First-principles data

[PBEsol] Ta2NbAsN2 [Amm2]: lowest optical phonon frequency at Γ (imaginary shown as negative) = 155.0 cm-1
[r2SCAN] ScGe [Cmcm]: lowest optical phonon frequency at Γ (imaginary shown as negative) = 115.5 cm-1, electron-phonon coupling constant λ = 0.280, mean free path le of conduction electrons at 300 K = 8.135 nm
[PBEsol] MnAl2S2Se2 [P1]: lowest optical phonon frequency at Γ (imaginary shown as negative) = 84.68 cm-1
[SOGGA] ordered In0.4Ga0.6P0.8Sb0.2 [R3m], (0001) in-plane biaxial strain of -1.6%: total energy per atom referenced to zero strain = 5.912 meV atom⁻¹, mean in-plane stress σ∥ (positive = tensile) = -2.472 GPa
[r2SCAN] CoB2 [P6_3/mmc]: density = 5.833 g/cm3, average nearest-neighbor distance ⟨dNN⟩ = 1.886 Å, unit-cell parameter a = 2.851 Å, c-axis lattice parameter = 6.517 Å, average nearest-neighbor distance at the 8-coordinate Co site = 2.050 Å
[MS1] Ba2CN2O [R-3m]: volume per atom = 20.6 Å^3/atom
[r2SCAN] MgAl2GeN4 [I-4]: electron band mass = 0.29 m0
[optB88-vdW] YPd6Si [P4/mmm]: mean density of states in a window of roughly ±0.2 eV centred on EF = 0.400 states/eV per atom
[r2SCAN] LiO [P-62m], under uniaxial strain of +3% in the [1-100] direction: total energy per atom referenced to zero strain = 3.317 meV atom⁻¹, uniaxial stress (+ tensile, − compressive) = 4.952 GPa
[HLE16] TlCu3S2 [P-3m1]: computed Eg = 2.64 eV
[r2SCAN] GaAlNAs [Pmn21]: mean density of states in a window of roughly ±0.4 eV centred on EF = 0.044 states/eV per atom
[r2SCAN] CaNbO3 [R-3c]: density = 4.851 g/cm3, average nearest-neighbor distance ⟨dNN⟩ = 2.096 Å, unit-cell parameter a = 5.626 Å, c-axis lattice parameter = 13.56 Å, average nearest-neighbor distance at the 12-coordinate Ca site = 2.815 Å
[PBEsol] BaSrAgAuO4 [P-1]: electron band mass = 0.39 m0
[optB88-vdW] Ag2CdPbS2Se2 [Fmm2]: computed Eg = 0.00 eV
[r2SCAN+D4] Rb4SeS5 [Cm] (remark: doubtful: it includes the strain energy of another functional's geometry): formation energy = -1.01 eV atom⁻¹
[r2SCAN] ordered Ga0.8Al0.2As0.4Sb0.6 [Cm]: mh* (harmonic average over directions) = 0.108 m0
[r2SCAN+D4] CaCdSi2N4 [I-4], in the unit cell of CaZnSi2N4 (remark: doubtful): ne − no = -0.045
[QSGW] ZrSn2S6 [R-3]: computed smallest valence-to-conduction band gap at the same k-point = 2.211 eV
[SG4] TaNbWMo3 [Pm]: mean density of states in a window of roughly ±0.2 eV centred on EF = 0.493 states/eV per atom
[revTPSS] ordered Zr0.5Hf1.5Ta [P4/mmm]: volume per atom = 20.3 Å^3/atom
[MN15] HfSiO4 [I41/amd]: computed Eg = 9.00 eV [observed: HfSiO4 (amorphous): band gap 6.0 eV]
[r2SCAN] TaCrIr10 [C2/m]: lowest optical phonon frequency at Γ (imaginary shown as negative) = 92.60 cm-1
[LDA] Sn2TiSe6 [C2/m]: mean density of states in a window of roughly ±0.2 eV centred on EF = 0.392 states/eV per atom
[r2SCAN] GeF3 [Fm-3m]: volume per atom = 16.3 Å^3/atom
[HSE06] MgGeTeO6 [P312] (remark: doubtful): mh* (harmonic average over directions) = 3.175 m0
[HSE06] vacancy-ordered double perovskite Cs2HfBr6 [Fm-3m]: computed Eg = 4.51 eV
[HSE06] TiTa2C2 [Immm], in the unit cell of HfTa2C2: mean density of states in a window of roughly ±0.2 eV centred on EF = 0.282 states/eV per atom
[PET-MAD-S 1.6+D3(BJ) (machine-learned potential)] GaBr2I [P-1]: formation energy = -1.04 eV atom⁻¹
[r2SCAN] ordered Mg0.5Cd0.25Zn0.25Te [P-4m2], (110) in-plane biaxial strain of +1%: ε⊥ (normal to the (110) plane) = -1.300 %
[r2SCAN+D3(BJ)-ATM] AlIn3N2PAs [P1], -1% uniaxial strain along [001]: computed smallest valence-to-conduction band gap at the same k-point = 0.638 eV
[PBEsol] Fe6SiGe2 [P-62m]: lowest optical phonon frequency at Γ (imaginary shown as negative) = 94.67 cm-1
[HSE06+BSE] ScZrTaO6 [P42nm], +2.4% biaxial strain in the (001) plane: binding energy of the lowest Q = 0 exciton = 0.517 eV, n(589 nm) with excitonic effects = 2.277